First-principles data

DFT (PBEsol) gives YMnFeGe2 (100) in No. 119 (3.9-Å-thick slab) an average DOS within approximately ±0.2 eV of the Fermi level of 0.859 states/eV per atom, a degree of spin polarisation around EF of -32.64 % and a largest local spin magnetic moment μ_spin of 3.065 μ_B.
DFT (PBEsol) predicts that a (100) thin film of TiAu (≈14 Å thick, Au → Cu substitution at the outermost Au sites) has an average DOS within approximately ±0.2 eV of the Fermi level of 1.125 states/eV per atom, a degree of spin polarisation around EF of 11.47 % and a largest local spin magnetic moment μ_spin of 1.044 μ_B.
DFT (PBEsol) predicts that Sc5Pd4Zn (101) in No. 123 (9.6-Å-thick slab) has an average DOS within approximately ±0.2 eV of the Fermi level of 0.845 states/eV per atom.
r2SCAN meta-GGA predicts that Pt4CuGa (100) in No. 12 (5.5-Å-thick slab) has an average DOS within approximately ±0.2 eV of the Fermi level of 0.810 states/eV per atom.
DFT (PBEsol) predicts that the (001) surface of Sr3Au2Ge2 in C2/m (14.5 Å film) has an average DOS within approximately ±0.2 eV of the Fermi level of 0.839 states/eV per atom.
r2SCAN meta-GGA predicts that Y2Pt4InGa (10-10) in No. 164 (3.8-Å-thick slab) (remark: doubtful) has an average DOS within approximately ±0.2 eV of the Fermi level of 0.562 states/eV per atom.
GAM predicts that Ba2Rh2Zn (11-20) in No. 166 (4.4-Å-thick slab) has an average DOS within approximately ±0.2 eV of the Fermi level of 0.451 states/eV per atom.
r2SCAN meta-GGA predicts that Ba2RhNi2 (11-20) in No. 166 (4.2-Å-thick slab) has an average DOS within approximately ±0.2 eV of the Fermi level of 0.901 states/eV per atom.
HSE06 hybrid DFT predicts that SrFe2NAs (100) in No. 63 (5.8-Å-thick slab) has an average DOS within approximately ±0.2 eV of the Fermi level of 0.211 states/eV per atom, a degree of spin polarisation around EF of 63.50 % and a largest local spin magnetic moment μ_spin of 2.797 μ_B.
DFT-LDA gives U2Pt2In (100) in No. 136 (14.8-Å-thick slab) an average DOS within approximately ±0.2 eV of the Fermi level of 2.330 states/eV per atom, a degree of spin polarisation around EF of 42.73 % and a largest local spin magnetic moment μ_spin of 1.989 μ_B.
HSE06 hybrid DFT predicts that PtAu in P4/nmm has an average DOS within approximately ±0.2 eV of the Fermi level of 0.537 states/eV per atom and an average Fermi velocity of 6.571 10⁵ m/s.
r2SCAN meta-GGA gives the (100) surface of LaPd5Ag2 in I4/mmm (6.2 Å film) an average DOS within approximately ±0.2 eV of the Fermi level of 0.408 states/eV per atom.